HSE06 predicts that oxygen vacancy with incorporated chlorine near the interface of amorphous SiO₂ on amorphous InGaZnO₄, model 2 (2.3 Å deep in a-InGaZnO₄, measured from interface 1) (remark: one site in one model) has a spin-only total magnetic moment of the supercell, charge state +1 of 0.00 μB, a shortest bond length of the Cl atom, to Zn, charge state +1 of 2.334 Å and a Q(Cl) from IAO analysis, charge state +1 of -0.23 e.
HSE06 gives vacant O site in amorphous In–Ga–Zn oxide (In:Ga:Zn = 10:1:1) (mean over 3 sampled sites, local environment of O: 3 In + 1 Zn) (remark: a learned potential made the glass; not checked against measurements) a lowest single-hop vacancy migration barrier, charge +2 of 0.74 eV.
ωB97M-V//ωB97X-D3(BJ) gives an intermediate of the gas-phase ligand exchange CoCl2 + AlH3 → CoHCl + AlH2Cl (quartet, with both the old and the new bonds) (remark: not checked against measurements) a H − H(separated reactants) at 298 K of -143.3 kJ/mol.
rev-vdW-DF2//r²SCAN+rVV10 gives SiHCl₃ on the Ge(100)-(2×1):Cl surface, one Cl on every dimer atom (molecular adsorption, coverage 0.78 nm⁻²) (remark: not checked against measurements) an E_ads (negative for stable adsorption) of -0.24 eV.
harmonic transition-state theory on RPBE//rev-vdW-DF2 gives the reaction Ru(C2H5)Cp(CO)2* → Ru(cyclo[CCHCHCHCH])(C2H5)(CO)2* + H* on Ru(0001) precovered with 10.1 O per nm² (periodic surface cell of 1.59 square nanometres) (remark: may be too fast, as any rise to the separated fragments isn't counted; the reactant is unbound in this method, so this means little) a log10 of the forward rate constant in s⁻¹ at 200 °C of 13.0, a log10 of the forward rate constant in s⁻¹ at 300 °C of 13.1 and a log10 of the forward rate constant in s⁻¹ at 400 °C of 13.1.
HSE06 on r²SCAN geometries predicts that an O atom (bonded to 2 In and 2 Ga; 3.59 Å from the defect) at an O vacancy holding one H (charge +1; as H on metal; the missing O was bonded to 3 In and 1 Ga; nearest metals Ga at 1.8 Å, In at 2.3 Å, In at 2.4 Å, In at 2.8 Å and In at 3.7 Å) in non-crystalline In-Ga oxide of metal composition In:Ga = 3:1 (remark: such values missed their lab check; a learned potential made the glass) has an oxygen-17 quadrupolar coupling C_Q of 2.24 MHz.
r2SCAN gives a Ga atom (bonded to 5 O; 3.62 Å from the defect) at an O vacancy (charge +2; the missing O was bonded to 1 In and 3 Zn; nearest metals Zn at 2.4 Å, Zn at 2.4 Å, Zn at 2.4 Å, In at 2.6 Å and Zn at 3.1 Å) in In-Ga-Zn oxide (amorphous, 1:1:4 metal atomic ratio) (remark: such values missed their lab check; a learned potential made the glass; includes a lasting rearrangement of the glass) a ⁷¹Ga quadrupolar coupling constant C_Q of 20.1 MHz and a quadrupolar asymmetry parameter η_Q of 0.76.
HSE06 on r²SCAN+rVV10 geometries gives the polar AbA BcB configuration of parallel bilayer WSe₂ (anion sites in capitals, lowest plane first, at a biaxial strain of +1%) (remark: not checked against measurements) a VBM at Γ relative to the vacuum level above of -5.373 eV, a layer 1 contribution to the VBM (layers counted from the bottom) of 47 %, a layer 2 contribution to the VBM (layers counted from the bottom) of 53 %, a CBM energy at the K point referenced to the top-surface vacuum level of -3.695 eV, a contribution of layer 1 from the bottom to the conduction band minimum of 100 % and a contribution of layer 2 from the bottom to the conduction band minimum of 0.00 %.
r2SCAN predicts that an In atom (bonded to 5 O at 2.06 to 2.22 Å) in amorphous InGaZnO4 (defect-free, quenched sample 5) (remark: such values missed their lab check, which had only other elements; a learned potential made the glass; the sign means little, as η is near 1) has a QCC C_Q for In-115 of -215 MHz and a quadrupolar asymmetry parameter η_Q of 0.98.
r2SCAN predicts that the 11 non-hydroxyl O atoms (those within 4 Å of the defect) at interstitial H (charge +1; as a hydroxyl; nearest metals Ga at 2.4 Å, In at 2.6 Å, In at 2.6 Å, In at 2.9 Å and Ga at 3.2 Å) in In-Ga-Zn oxide (amorphous, 4:1:1 metal atomic ratio) (remark: not checked against measurements; a learned potential made the glass; without the cell's charged background, about 0.2 eV higher per unit of positive charge) has a site-averaged initial-state O 1s CLBE shift relative to the same sites without the defect of 0.10 eV.
rev-vdW-DF2 gives the decomposition of surface-bound CH₃NHCH to surface-bound CH₃NHC and hydrogen adatom on W(110) a C-H bond length in the transition state (breaking bond) of 1.59 Å, a magnitude of the TS imaginary frequency with the slab atoms held fixed of 859 cm^-1, a net Bader charge of the adsorbate at the transition state of -0.91 e and a ΔZPE‡ (forward) of -0.11 eV.
transition-state theory on optB88-vdW//r²SCAN+rVV10 predicts that the reaction MoO2Cl2 → MoO2Cl* + Cl* at a full inhibitor layer of acetylacetone (enol) (bound by Hacac → C5H7O2* + H*; 2.6 per nm²) on pristine C54-TiSi₂(001) (1.57 nm² supercell, gas pressure 10 Pa) (remark: not checked against measurements; from a constrained structure, not a true saddle; other bonds change too; the adsorbed precursor is ionized, so this holds only at about one per cell; the inhibitors move aside, over an unknown barrier; the product can fall back, so it assumes a further step that takes 1 s; the slab has a lower form; the top may be a constrained point on the way into the layer; with estimated vibrations) has a log10 of the net turnover frequency in s⁻¹ at 250 °C, neglecting competing reactions of 1.0, a log10 of the net turnover frequency in s⁻¹ at 400 °C, neglecting competing reactions of -2.4 and a log10 of the net turnover frequency in s⁻¹ at 550 °C, neglecting competing reactions of -4.5.
B3LYP-D4/C-PCM predicts that transition state 2 of the Si(NH₂)₃-NHSiH₃ + NH₂O⁻ reaction in water (Si-N cleavage, silicon nitride cluster model) (3 further explicit waters, etchant at 1 mol/L, associative path; at this point: H transfer) has a Si–N_LG distance (LG: leaving group) of 2.009 Å and an abs(ν_imag) of 943 cm^-1.
ωB97M-V//ωB97X-D3(BJ) predicts that the product complex of the gas-phase ligand exchange SnCl2 + AlH3 → SnHCl + AlH2Cl (singlet) (remark: not checked against measurements) has a H − H(separated reactants) at 298 K of -159.9 kJ/mol.
rev-vdW-DF2 predicts that the band of the rock of NH2 bonded to Si (3 modes per cell) at the reacting site after the step N-H* + Hf(MeCp)2Me(OMe) → N-Hf(MeCp)2(OMe)* + CH4 on β-Si3N4(0001) with 6.0 NH2 and 6.0 NH per nm² (1.5 nm² cell) (remark: such values missed their lab check in r2SCAN+rVV10; the product may have lower forms) has an intensity-weighted ⟨ν̃_harm⟩ of 882 cm^-1.
transition-state theory on r²SCAN+rVV10 gives the reaction MoCp2H2 → MoH2(C5H5)* + C5H5* (MoCp2H2 = bis(cyclopentadienyl)dihydridomolybdenum) on clean TiN(100) (1.16 nm² supercell, gas pressure 10 Pa) (remark: this method missed its lab check on sticking probabilities; a higher saddle may lie on the way; crowded by its periodic images; the adsorbed molecule has a nearly broken bond; the product can fall back, so it assumes a further step that takes 1 s) a log10 of the net turnover frequency in s⁻¹ at 150 °C, neglecting competing reactions of 2.0, a log10 of the net turnover frequency in s⁻¹ at 250 °C, neglecting competing reactions of 1.8, a log10 of the net turnover frequency in s⁻¹ at 350 °C, neglecting competing reactions of 1.6 and a log10 of the net turnover frequency in s⁻¹ at 450 °C, neglecting competing reactions of 1.4.
transition-state theory on RPBE//r²SCAN+rVV10 gives the etch step (*O)GeF3 + HCl(g) → *OH + GeClF3(g) (HCl breaking the last Ge-O back bond; once the site has reacted with 2 HF; Ge in place of the reacting Si atom; the site also has a dative bond to *OH) on α-cristobalite SiO2(101) with 4.9 single silanols per nm² (1.63 nm² cell) (remark: r2SCAN+rVV10 missed its lab check on barriers) a log10 of the elementary-step rate per free surface site in s⁻¹ from the gas at p = 1 Torr and T = 25 °C of -16.0, a log10 of the elementary-step rate per free surface site in s⁻¹ from the gas at p = 1 Torr and T = 250 °C of -8.1 and a log10 of the elementary-step rate per free surface site in s⁻¹ from the gas at p = 1 Torr and T = 600 °C of -3.7.
r²SCAN-D4//PBE0-D3(BJ) gives the gas-phase reaction B(iPr)Cl2 → BCl2 + iPr (remark: not checked against measurements) a BDE_298 of 372.7 kJ/mol.
r2SCAN predicts that a Ga dangling bond (backed by three N) near the interface of SiO2 on GaN(1-100) (0.7 Å into the GaN from interface 1, total charge 0, reaction: Ga• + H2 → Ga-H + H) (remark: one path at one site in one model; the end was held apart, and is no minimum; a doubtful saddle; no saddle lies above both ends; only H's modes are counted; not checked against measurements) has a zero-point energy contribution to the forward reaction barrier for hydrogen (¹H) of -0.137 eV, a forward-barrier shift from zero-point motion with deuterium of -0.097 eV, a zero-point correction to the reverse barrier with hydrogen of 0.000 eV, a ΔE_ZPE,rev (D) of 0.000 eV, a zero-point energy of the products minus that of the reactants, with hydrogen of -0.137 eV and a change in reaction energy due to zero-point energy, deuterated of -0.097 eV.
scalar-relativistic PBE0 gives an isolated pair of neutral Mo and I atoms (lowest electronic state found, relative to the separate atoms) (remark: not checked against measurements) a pair interaction energy at an interatomic distance of 1.4 Å of 55.26 eV, a pair interaction energy at an interatomic distance of 1.5 Å of 36.57 eV, a pair interaction energy at an interatomic distance of 1.6 Å of 23.81 eV, a pair interaction energy at an interatomic distance of 1.8 Å of 8.988 eV, a pair interaction energy at an interatomic distance of 2 Å of 1.971 eV and a pair interaction energy at an interatomic distance of 2.2 Å of -1.205 eV.
DD-RSH-CAM gives Sb on Al's site in ScAl7N8 [Cm] (an ordered alloy, on the 2a site with 4 N neighbours at a mean 1.91 Å) (remark: a charge may not be stable) a (0/-) level relative to the valence band maximum of 4.83 eV, a (0/-) level's depth below the conduction band minimum of 1.19 eV, a (-/2-) level relative to the valence band maximum of 4.91 eV, a (-/2-) level's depth below the conduction band minimum of 1.10 eV, a (2-/4-) level relative to the valence band maximum of 5.92 eV and a (2-/4-) level's depth below the conduction band minimum of 0.10 eV.
r²SCAN on r²SCAN+rVV10 geometries predicts that intact adsorbed SiMe3(NMe2) on bare Pnma-NiSi(010) (shortest cell edge along b) (0.89 nm⁻² coverage) (remark: the thin slab distorts; the surface is metastable, as it has a lower form) has a work function (WF) of the surface with the adsorbed species of 3.25 eV.
ωB97M-V//ωB97X-D3(BJ) gives the gas-phase dissociation CF3Cl⁻ (much stretched) → CF3⁻ + Cl (remark: not checked against measurements) an energy of dissociation at 0 K of 2.29 eV.
r²SCAN+rVV10 predicts that vacancy-compensated Ga-doped Pca2₁ Hf₀.₅Zr₀.₅O₂, Ga on 12.5% of cation sites and vacancies on 3.12% of O sites ((111) layer strained biaxially by 0%, random alloy modelled by a single Hf₁₄Zr₁₄Ga₄O₆₂ SQS, no domain walls, long axis as 1 and polarization direction as 3, fluorite taken as the nonpolar reference) (remark: not checked against measurements) has an elastic modulus C44 of 72 GPa, an elastic modulus C55 of 57 GPa and an elastic modulus C66 of 86 GPa.